DFT results

a free-standing (-111) film of 6 cation layers cut from monoclinic (P21/c) Hf0.5Zr0.5O2, Hf and Zr in alternate planes, bare, doped with 2 Y for Hf and 1 O vacancy per 44 Å² cell, dopants in the second cation layer
functional: LDA on r2SCAN+rVV10 geometries
remark: not checked against measurements; includes a move of the O vacancy to the surface
solution energy relative to bixbyite Y2O3 and monoclinic HfO2: 0.081 eV per Y
change in vacuum-level discontinuity on dopant incorporation (surface near the dopants minus remote surface): -0.71 eV